With r²SCAN + T-matrix and Boltzmann transport, we obtain for iron substituting for silicon in 3C-SiC (neutral charge state, defect density 1×10²⁰ cm⁻³) (remark: this method missed its lab check; may not be converged in the phonon mesh) a κ$_L$ (300 K, boundary MFP 20 nm) of 30.8 W/m-K, a κ$_L$ (300 K, boundary MFP 100 nm) of 70.5 W/m-K and a κ$_L$ (300 K, boundary MFP 1000 nm) of 136 W/m-K.